At the DFT (PBEsol) level, interstitial Ca in zinc-blende GaAs (F-43m) (in the lowest form on its migration path) (remark: the same calculation in r2SCAN missed its lab check) shows a one third of the trace of the isotropic elastic dipole tensor, Tr(P)/3, in the +2 charge state with the Fermi energy at the valence-band edge (positive if the defect expands the lattice) of 12.1 eV.
According to DFT (PBEsol), Y on a lattice site (YCo) in face-centered cubic Co (remark: the same calculation in RPBE missed its lab check) has an isotropic elastic dipole (positive for lattice expansion) of 18.8 eV.